- Rb3TmY2Se6 (space group C2/m): r2SCAN+rVV10 ΔH_f -2.0 eV/atom
- ZrNiSi3 (space group Cmmm): r²SCAN ΔH_f -0.6 eV/atom
- ZrFe3Co3Ga6 (space group P-1): r²SCAN ΔH_f -0.3 eV/atom
- BaLaAg3 (space group Cmcm): r²SCAN ΔH_f -0.3 eV/atom
- Ti3Cu4Zn (space group P4/mmm): r²SCAN ΔH_f -0.1 eV/atom
- Ba2Ag5BiS6 (space group C2/m): r²SCAN ΔH_f -0.9 eV/atom
- Sc2InB2 (space group Cmmm): r²SCAN ΔH_f -0.7 eV/atom
- Rb2KMoO4 (space group C2): r2SCAN+U ΔH_f -1.9 eV/atom
- HfRh6Ga (space group P4/mmm): r²SCAN ΔH_f -0.5 eV/atom
- CoRh5 (space group P2/m): r²SCAN ΔH_f 0.0 eV/atom
- Y2Zn2Se (space group R-3m): r²SCAN ΔH_f -1.1 eV/atom
- NaCe3GeS7 (space group P63): r²SCAN ΔH_f -1.8 eV/atom
- FeOs2O8 (space group P-3): r2SCAN+rVV10 ΔH_f -1.1 eV/atom
- LaNpF6 (space group Amm2): r2SCAN+U ΔH_f -4.3 eV/atom
- NaGa2VO6 (space group C2/c): r²SCAN ΔH_f -2.2 eV/atom
- Rb2LaMg3F12 (space group R-3m): r²SCAN ΔH_f -3.5 eV/atom
- Rb3VTeSe3 (space group R3m): r2SCAN+rVV10 ΔH_f -1.1 eV/atom
- RbPaPo3 (space group P63/mmc): r2SCAN+rVV10 ΔH_f -0.8 eV/atom
- LaMgAg2 (space group P6_3/mmc): r²SCAN ΔH_f -0.3 eV/atom
- Pt5Cu6Ag (space group Cmmm): r²SCAN ΔH_f -0.1 eV/atom
- Sr2YSnO6 (space group P2_1/c): r²SCAN ΔH_f -2.7 eV/atom
- ZnFeGe2O6 (space group P2_1/c): r2SCAN+U ΔH_f -1.8 eV/atom
- Ta4C3 (space group R3m): r²SCAN ΔH_f -0.7 eV/atom
- Fe3(O2)4(PO4)2 (space group C2/m): r2SCAN+U ΔH_f -1.3 eV/atom
- V3W5 (space group P4/mmm): r²SCAN ΔH_f -0.1 eV/atom
- CaCu4Ag (space group F-43m): r²SCAN ΔH_f -0.1 eV/atom
- KBiHgS3 (space group P2_1/m): r2SCAN+rVV10 ΔH_f -0.6 eV/atom
- Y2Sc2Sn2O (space group I4/mmm): r²SCAN ΔH_f -1.5 eV/atom
- Cs5RbAu2O (space group I4mm): r²SCAN ΔH_f -0.5 eV/atom
- MgTiPd6 (space group P4/mmm): r²SCAN ΔH_f -0.6 eV/atom
- CaLaMg2Co (space group P4/mmm): r²SCAN ΔH_f 0.0 eV/atom
- CaZn9Al2 (space group I41/amd): r²SCAN ΔH_f -0.2 eV/atom